* XeF2 adsorbate on the clean (111) surface of palladium, molecular adsorption, coverage 0.95 nm⁻²: rev-vdW-DF2 (remark: at best metastable, as a reacted form is lower in r2SCAN+rVV10) shortest bond from adsorbate F to surface Pd 2.15 Å